Calculated properties

| formula | symmetry | case | theory | heat of solution of bromine on the nitrogen sublattice [eV] | heat of solution of bromine on the nitrogen sublattice at the solubility limit [eV] | ΔV per Br-for-N substitution [Å³] |
|---|---|---|---|---|---|---|
| GaZr$_2$N | P6$_3$/mmc, No. 194 | dilute solid solution of bromine | DFT (PBEsol) | 2.59 | 4.36 | 16.1 |
| Zr$_7$N$_8$ | P$\bar{1}$, No. 2 | dilute solid solution of bromine | DFT (r2SCAN) | 2.33 | 4.14 | 12.1 |